First-principles data

| compound | case | functional | remark | result |
|---|---|---|---|---|
| Cr-substituted AlN in the layered hexagonal phase, kept flat, with Cr at 16.7% cation-site occupancy | stress-free, one quasi-random Al40Cr8N48 cell | r2SCAN+rVV10 | an electronic state is unsure | volume per cation site 19.72 Å³; c/a ratio 1.240; net spin moment of the cell (from a start with parallel spins) 24 μB |
| the aqueous cleavage of the Si-O bond of Si(OH)3-OGe(OH)3 (a cluster model of SiGe's oxide) by HF | 3 further explicit waters, etchant at 1 mol/L, associative path | r2SCAN-D4/SMD//B3LYP-D4 | this method missed its lab check; the change with temperature is unreliable | log10 of the Eyring rate per bond in s⁻¹ (80 °C, 1 mol/L of etchant) 5.0 |